Computed values

Within ωB97X-D3(BJ), the product complex of the gas-phase ligand exchange Ti(CH3)2Cp2 + BH3 → TiH(CH3)Cp2 + BH2CH3 (singlet) is found to have a B-C bond distance (bond that forms during the reaction) of 1.60 Å and a Mayer bond order of the B–C bond formed in the reaction of 1.15.

Within r²SCAN, the B_i-C_i defect pair in ruthenium in P6₃/mmc (96-site supercell) is found to have a B–C separation in the most stable configuration found of 4.28 Å.